| Formula | Space group | System | Method | Remark | Result |
|---|---|---|---|---|---|
| AlB5P6 | Amm2 | at 2 GPa | DFT-PBEsol | - | D(E) averaged from about 0.4 eV below to about 0.4 eV above EF 0.084 states/eV per atom |
| Fe-Co-Pt-Pd compound Fe3Co4PtPd4 | Pmm2, No. 25 | on the lattice of Fe3Co4PtNi4 | DFT-PBEsol | - | D(E) averaged from about 0.4 eV below to about 0.4 eV above EF 0.830 states/eV per atom; electron spin polarization in an energy window around EF -25.04 %; largest local magnetic moment (spin contribution) 2.788 μB |
| Nb2CN | Imm2, No. 44 | - | DFT-PBE | - | D(E) averaged from about 0.4 eV below to about 0.4 eV above EF 0.442 states/eV per atom; ΔE relative to the P4/nmm configuration -9.715 meV per atom |
| Hf-Ta-V compound HfTaV4 | R-3m, No. 166 | -1.5% biaxial strain in the (11-20) plane | DFT-PBE | doubtful | D(E) averaged from about 0.4 eV below to about 0.4 eV above EF 1.462 states/eV per atom |